We ran optB88-vdW on SnInAgTe2Se2 [P1, No. 1] (remark: doubtful: it includes the strain energy of another functional's geometry) and found that its E_f is -0.27 eV/atom.

When Ti4GePN2 [P-6m2] is calculated with r²SCAN+rVV10, the E_f is -1.48 eV/atom.

We ran SevenNet-0 (machine-learned potential) on ErBaB2O6 [R-3, No. 148] and found that its E_f is -2.81 eV/atom.

When Rb2N3I [P4/mbm, No. 127] is calculated with r2SCAN, the E_f is -0.74 eV/atom.